Computed values

crystal & system & theory & remark & log10 of the net rate per site in s⁻¹ at 150 °C, for this reaction in the absence of competing ones & log10 of the net rate per site in s⁻¹ at 250 °C, for this reaction in the absence of competing ones & log10 of the net rate per site in s⁻¹ at 350 °C, for this reaction in the absence of competing ones \\
\hline
amorphous SiO$_2$ with 4.1 OH/nm² & reaction O-H* + Ru(acac)3 → O-Ru(acac)2* + Hacac (Ru(acac)3 = tris(acetylacetonato)ruthenium) at a full inhibitor layer of acetic acid (bound by AcOH + OH* → C2H3O2* + H2O; 3.4 per nm²), 1.45 nm² supercell, gas pressure 10 Pa & transition-state theory on HSE06-D3(BJ)//r2SCAN+rVV10 & not checked against measurements; an unconfirmed saddle; crowded by its periodic images; one patch of a glass that a learned potential made; the slab has a lower form; with estimated vibrations & -21.8 & -18.6 & -16.4 \\